Computed values

DFT (r2SCAN) gives Al₄PAs₂Sb (R3m) a lowest q = 0 optical phonon frequency ν_opt (minus sign if imaginary) of 53.57 1/cm.

GFN1-xTB (tight binding) gives ordered In₀.₂₅Ga₀.₇₅P (R3m) (+2.4% biaxial strain in the (11-20) plane, other dimensions held) an energy relative to the unstrained structure of 13.44 meV per atom and a direction-averaged in-plane stress σ_ip (positive for tension) of 3.672 GPa.

DFT-PBEsol gives MnFe3B4 (Pm) (+2% biaxial strain in the (001) plane) a largest Fe–ligand distance in the first coordination shell of 2.207 angstrom and a strain component in the direction normal to (001) of -2.248 %.

DFT (r2SCAN) gives Ni₂PdCo (C2/m) a near-Fermi-level density of states (DOS, window half-width ≈ 0.2 eV) of 1.026 states/eV per atom, an avg. Fermi velocity v_F of 2.968 10⁵ m/s, a spin polarization ratio near the Fermi energy of -73.27 % and a largest single-site spin moment (m_max) of 2.093 μ_B.